At the HSE level, trigonal PbTi<sub>2</sub>O<sub>6</sub> (#162) shows a K<sub>HSE06</sub> of 196 GPa, an elastic shear modulus μ at the HSE06 level of 90 GPa and an elastic modulus E at the HSE06 level of 234 GPa.

At the r²SCAN+rVV10 level, a tetragonal ordered CuIn<sub>0.5</sub>Ga<sub>0.5</sub>Te<sub>2</sub>(100) slab (#82) shows a specific surface energy of 0.7 J/m2.

According to r²SCAN, an orthorhombic VMnGa<sub>5</sub>(100) slab (#65) has a specific surface energy of 1.2 J/m2.

According to r²SCAN, an orthorhombic Fe<sub>3</sub>Zn<sub>5</sub>(221) slab (#65) has an electron work function of 4.6 eV.

According to r²SCAN, a hexagonal Nb<sub>5</sub>N<sub>6</sub>(11-20) slab (#193) has an electron work function of 3.7 eV.

According to HSE, orthorhombic Sb<sub>4</sub>S<sub>5</sub>Cl<sub>2</sub> (#62) has a calculated smallest direct band-gap energy E<sub>g</sub>,dir of 2.40 eV.

According to r²SCAN, orthorhombic CuAlTeS (#24) has a D<sub>calc</sub> of 4.59 g/cm3 and a cohesion energy of 3.80 eV/atom.

At the r²SCAN level, cubic As<sub>4</sub>O<sub>6</sub> shows a magnetization M of 0.0 Bohr magnetons per atom.

At the r²SCAN+U level, CoSn2O5 (Cmcm) shows an E<sub>f</sub> of -1.7 eV/atom.

According to r²SCAN, the (110) surface of MnGa2 (P-1) has an electron work function of 4.4 eV.

At the r²SCAN level, La3Te4 (I-43d) shows a D<sub>calc</sub> of 6.72 g/cm3, an E<sub>hull</sub> (compound itself excluded from the hull) of 16 meV per atom, a cohesion energy of 4.84 eV/atom and an electronic DOS g(E<sub>F</sub>) of 0.93 per eV per atom.

At the HSE level, Te (I422) shows a calculated E<sub>g</sub> of 1.5 eV. Measurements on Te (trigonal) find a band gap of 0.33 eV (300 K, direct).

At the r²SCAN level, the (02-21) surface of Bi2CoFeO6 (R3) shows a specific surface energy of 1.1 J/m2.

According to HSE06 fit to orders, Monte Carlo, trigonal BaAg<sub>2</sub>MnV<sub>2</sub>O<sub>8</sub> (#147) (transition: Curie) has a T<sub>C</sub> from J<sub>ij</sub> fitted to HSE06 energies of spin configurations of 2 K.

At the r²SCAN level, stannite Cu2ZnGeS4 shows a modulus of rigidity of 37 GPa and a modulus of elasticity of 97 GPa.

According to r²SCAN, CuGe2P3 (Cc) has a modulus of rigidity of 59 GPa and a modulus of elasticity of 146 GPa.